[LAK on r2SCAN geometries] a-In-Zn-O (cation ratio In:Zn = 5:1), O atom (bonded to 2 In and 2 Zn; 3.53 Å from the defect) at an O vacancy holding one H (charge +1; as H on metal; the missing O was bonded to 4 In; nearest metals In at 2.0 Å, In at 2.3 Å, In at 2.5 Å, In at 2.9 Å and Zn at 3.4 Å) (remark: such values missed their lab check; a learned potential made the glass): nuclear quadrupole coupling constant C_Q of ¹⁷O = 2.76 MHz